Simulation summary

formula & space group & method & volume [Å³ per atom] \\
\hline
tetragonal HgCs$_2$F$_4$ & No. 139 & DFT (PBEsol) & 22.1 \\
K5AuO2Te & P4/mmm & MACE-MPA-0 (machine-learned potential) & 30.7 \\
monoclinic Ca$_2$ZnNBi & No. 11 & DFT (r2SCAN) & 22.6 \\
orthorhombic Co$_4$TaNb$_2$TiSi$_4$ & No. 25 & DFT (PBEsol) & 13.1 \\
monoclinic Al$_6$WNb & No. 12 & DFT (r2SCAN) & 15.3 \\
orthorhombic Ga$_2$CrMn$_3$ & No. 38 & MACE-MPA-0 (machine-learned potential) & 12.5 \\
V3Rh2Pt & P4/mmm & PET-MAD-S 1.6 (machine-learned potential) & 13.6 \\
monoclinic RuCs$_4$O$_4$ & No. 12 & hybrid DFT (HSE06) & 25.1 \\